Simulation summary

Formula  Space group  Case  Method  Remark  Result
monoclinic HfO₂  -  Hᵢ-Si_Hf associate, charge -1, C1 symmetry, local vibrational mode: the highest of 6, mainly a stretch of Si-H  r²SCAN  -  isotope shift of the harmonic wavenumber (D in place of the defect's H) -768.9 cm-1; harmonic H/D wavenumber ratio (D in place of the defect's H) 1.390; isotope shift of the harmonic wavenumber (³⁰Si in place of ²⁸Si at the defect's Si) -2.9 cm-1
diamond cubic Si  Fd3̄m  Fᵢ-Au_Si associate, charge +1, Cs but nearly C3v symmetry, local vibrational mode: the only one found about its light atoms, mainly a stretch of Si-F  r²SCAN  further local modes may be missing  isotope shift of the harmonic wavenumber (³⁰Si in place of ²⁸Si at a Si 1.62 Å from the defect's F) -10.3 cm-1
beta-Si₃N₄  -  Cᵢ center, charge +1, C1 symmetry, local vibrational mode: the highest of 2, mainly a stretch of N-C  r²SCAN  -  isotope shift of the harmonic wavenumber (¹³C in place of ¹²C at the defect's C) -31.6 cm-1; isotope shift of the harmonic wavenumber (¹⁵N in place of ¹⁴N at an N 1.36 Å from the defect's C) -16.8 cm-1
wurtzite GaN  -  Nᵢ-Si_Ga associate, charge 0, Cs symmetry, local vibrational mode: the 8th highest of 11, in a phonon gap  r²SCAN  its lab check passed, but had no case like this  isotope shift of the harmonic wavenumber (¹⁵N in place of ¹⁴N at the defect's N) -2.1 cm-1; isotope shift of the harmonic wavenumber (³⁰Si in place of ²⁸Si at the defect's Si) -0.7 cm-1